DFT results

| compound | space group | system | method | theoretical VBM–CBM gap [eV] | lab value |
|---|---|---|---|---|---|
| orthorhombic dicalcium silicide | - | - | PBE0@PBE | 1.3 | band gap 0.9 eV (298 K, from conductivity slope or optical absorption edge, not stated which) |
| HfRh3 | Pm-3m | at 4 GPa | LDA | 0.0 | HfRh3 (Cu3Au type, Pm-3m) at ambient pressure: band gap 0 eV (a metal, no gap) |
| TaNbN2 | Imm2 | - | HSE06@PBE | 0.9 | - |
| HgSnCl4 | - | sheet | HSE03 | 2.6 | - |
| Au2ZnSiS4 | I-42m | at 4 GPa | PBEsol | 0.4 | - |
| ordered Zr0.25Ti0.75Si2 | Amm2 | +0.8% uniaxial strain along [010] | PBEsol | 0.0 | - |
| In2PAs | F-43m | -2.4% biaxial strain in the (001) plane, other dimensions held | HSE06@PBE | 1.0 | - |
| SnZnO2 | P4mm | on the lattice of CdSnO2 | HSE06@PBE | 2.1 | - |
| rubidium cadmium tribromide (RbCdBr3) | Pm-3m | - | PBE0 | 2.4 | - |
| ordered W0.5Mo0.5Se2 | - | nanosheet, +3% biaxial strain in its plane | PBEsol | 1.3 | - |
| ordered Sn0.5Ge0.5Te | Cm | +2.25% biaxial strain in the (001) plane | PBE0 | 0.9 | - |
| In2AlP2As | Imm2 | -1% uniaxial strain along [010] | HSE06@PBE | 1.8 | - |
| TaLi2SbO6 | R3 | - | WC | 2.9 | - |
| Sn2HfBa3O9 | P4/mmm | - | vdW-DF | 1.4 | - |
| MoFePtNi | P4mm | - | PBEsol | 0.0 | - |
| Zr2HfBa3O9 | P4/mmm | - | PBE | 3.2 | - |